When ZrNbSnS6 in P3m1 is calculated with r2SCAN+D3(BJ), the lattice constant a is 3.571 Å and the lattice constant c is 17.59 Å.
When an As_P center (site 2 of 3) in Y2RuNi3P4 in P-4m2 (1/16 substitution) is calculated with DFT-HSE06, the substitution energy is 0.6 eV.
When the (001) surface of Pd2AuCu2 in C2/m (8.6 Å film) is calculated with DFT-HSE06, the density of states within about 0.2 eV of the Fermi level is 0.255 states/eV per atom.
When the (100) surface of CsCuF3 in I4/mcm (9.7 Å film) is calculated with r2SCAN+SOC (remark: doubtful: it includes the strain energy of another functional's geometry), the surface energy is 0.3 J/m².
When a Va_Rh^{×} center (4-fold site) in Rh5NiS8 in I-4m2 (28-atom simulation cell, with respect to the elemental phases) is calculated with DFT-r2SCAN, the formation energy is 1.5 eV.
We ran DFT-PBEsol on V6AlN in R-3 and found that its volume is 12 Å³ per atom.
When Ag substituting for Nb in rhombohedral KNbO3 in R3m (1 in 7) is calculated with DFT-r2SCAN, the substitution energy is 13.2 eV.
We ran DFT-PBEsol on a Mo_Cu center in CuO in P4_2/mmc (1/16 substitution) (remark: doubtful) and found that its substitution energy is -0.5 eV.